Calculated properties

| Formula | Symmetry | System | Functional | Theoretical band gap [eV] |
|---|---|---|---|---|
| Hf2HgI2Br2 | C2/m | on the lattice of Ti2HgI2Br2 | r2SCAN | 0.83 |
| gadolinium nickel borocarbide | I4/mmm | - | HSE06 | 0.00 |
| Ca₂Au | I4/mmm | at the lattice parameters of Ca₂Rh | HSE06 | 0.00 |
| HgTlAs3O6 | R3 | - | HSE03 | 2.63 |